Simulation summary

a Si vacancy near the interface of nitrided SiO2 on the polar faces of 4H-SiC, 5.8 Å into the 4H-SiC from interface 1, the Si face, (0001), of 4H-SiC against nitrided SiO2, at a site bonded to 4 C
functional: TASK
remark: one site in one model; the defect moves or rebonds away from this site; the same calculation in HSE06 missed its lab check
effective correlation energy U_eff at charge state -1: 0.86 eV

Ge vacancy near the GeO2/Ge(001) interface, 7.9 Å from interface 1 into the Ge, bonded to 4 Ge atoms
functional: HSE
remark: one site in one model; not converged with the cell's size; this method missed its lab check
effective correlation energy U_eff at charge state 0: 0.40 eV
effective correlation energy U_eff at charge state -1: 0.13 eV
effective correlation energy U_eff at charge state -2: 0.51 eV

interstitial O near the interface of amorphous HfO2 on amorphous In2O3, 1.0 Å into the amorphous In2O3 from interface 1, bonded to 1 Hf + 2 In at charge +2, bonded to 2 Hf + 2 In at charge -2
functional: HISS
remark: one site in one model; the defect moves or rebonds away from this site; not converged with the cell's size; the same calculation in HSE06 missed its lab check
effective correlation energy U_eff at charge state +1: -1.14 eV

vacant Si site near the SiO2/Si(001) interface (structural model 3), 4.9 Å from interface 1 into the Si, bonded to 4 Si atoms
functional: HSE
remark: one site in one model; a nearby site is lower; a lower state of another sort isn't counted; a broken-symmetry spin state; this method missed its lab check
effective correlation energy U_eff at charge state +1: 0.36 eV
effective correlation energy U_eff at charge state 0: 0.54 eV
effective correlation energy U_eff at charge state -1: 0.16 eV

Ga vacancy near the HfO2/GaN(0001) interface, 4.2 Å into the GaN from interface 2 (N-face (000-1) GaN against HfO2), site bonded to 4 N
functional: r²SCAN
remark: one site in one model; the same calculation in HSE06 missed its lab check
effective correlation energy U_eff at charge state -1: 0.24 eV
effective correlation energy U_eff at charge state -2: 0.41 eV

In on As's site near the interface of HfO2 on In-terminated InAs(001), 1.1 Å into the InAs from interface 2, the lower cation-terminated (001) face of InAs against HfO2, at a site bonded to 4 In
functional: TASK
remark: one site in one model; the same calculation in HSE06 missed its lab check
effective correlation energy U_eff at charge state -1: 0.17 eV

interstitial oxygen near the interface of SiO2 with Si0.5Ge0.5(001) pseudomorphically strained to Si, 0.9 Å into Si0.5Ge0.5 from interface 2, bonded to 1 Ge + 1 Si at charge 0 and to 2 Si at charge -2
functional: HISS
remark: one site in one model; its rebonding leaves an atom further out short of a bond; its depth differs with its charge; the same calculation in HSE06 missed its lab check
effective correlation energy U_eff at charge state -1: -0.98 eV

W vacancy near the interface of hexagonal BN on monolayer WSe2, monolayer WSe2 side of interface 2, 3.2 Å in, site with 6 Se neighbours
functional: r²SCAN+rVV10
remark: one site in one model; includes a wider rearrangement of the stack; the carrier is trapped on other atoms nearby; not converged with the cell's size; the same calculation in HSE06 missed its lab check
effective correlation energy U_eff at charge state 0: 0.67 eV
effective correlation energy U_eff at charge state -1: 0.62 eV
effective correlation energy U_eff at charge state -2: 0.64 eV

interstitial molecular O2 in amorphous gallium zinc oxide (Ga:Zn = 2:1), at a void-edge site hosting molecular O2 (S = 1) at q = 0, neither O coordinated to a metal
functional: HSE
remark: a learned potential made the glass; not checked against measurements, and a related check on crystals missed; one site in one model
correlation energy U including structural relaxation: -0.35 eV

interstitial H near the Al2O3/Al0.25Ga0.75N(0001) interface, depth 5.1 Å in amorphous Al2O3 from interface 1 (Ga-polar (0001) Al0.25Ga0.75N/a-Al2O3), q = +1: bonded to 1 O, q = -1: bonded to 2 Al
functional: HSE
remark: one site in one model; the H stays a proton, with its electrons on the stack's own atoms; its depth differs with its charge; this method missed its lab check
effective correlation energy U_eff at charge state 0: -3.45 eV

Al-site La near the a-Al2O3/a-InGa3Zn2O8 interface, distance to interface 1 = 0.4 Å, in a-InGa3Zn2O8, O coordination number 5
functional: HISS
remark: one site in one model; includes a wider rearrangement of the stack; involves a charge at which the stack's own anions bond to each other; not converged with the cell's size
effective correlation energy U_eff at charge state +1: -2.17 eV

interstitial H near the Al2O3–GaAs(001) interface (As-terminated GaAs), defect 1.0 Å deep in GaAs from its bottom As-terminated (001) face (interface 2, with Al2O3), +1 state bonded to 1 As, -1 state to 1 As
functional: HSE
remark: one site in one model; this method missed its lab check
effective correlation energy U_eff at charge state 0: -0.48 eV